DFT results

* diffusion of the Si vacancy along the coincidence interface of tetragonal MoSi2(110) with Ru(0001), matched at 7:19 surface cells, rotated by 4.2°, Ru strained by 1.6% and 1.3%: r2SCAN meta-GGA (remark: this method missed its lab check; an idealized interface) migration barrier in the easiest direction minus the bulk's, plus the segregation energy -0.30 eV